Calculated properties

At the DFT (r2SCAN) level, La₂YSbP in Pmc2₁ shows a ΔEf of -1.31 eV per atom.
According to DFT (r2SCAN), ordered Sn₂CdTe₁.₅S₁.₅ in Amm2 has a ΔEf of -0.34 eV per atom.
At the hybrid DFT (HSE06) level, W₂TiSiC₄ in P3m1 (remark: doubtful: it includes the strain energy of another functional's geometry) shows a ΔEf of 0.23 eV per atom.
According to r2SCAN-L, NbVSb4 in Cm (remark: doubtful: it includes the strain energy of another functional's geometry) has a ΔEf of -0.17 eV per atom.
According to rev-vdW-DF2, MgLaZn₂In in I4̄m2 (remark: doubtful: it includes the strain energy of another functional's geometry) has a ΔEf of -0.38 eV per atom.
According to DFT (PBEsol), SrCu₂O₂ in I4₁/amd has a ΔEf of -1.37 eV per atom.
According to hybrid DFT (HSE06), thortveitite-type Cd₂V₂O₇ has a ΔEf of -2.04 eV per atom.
According to hybrid DFT (HSE06), ordered WGe₀.₅Si₁.₅ in Immm (remark: doubtful: it includes the strain energy of another functional's geometry) has a ΔEf of -0.24 eV per atom.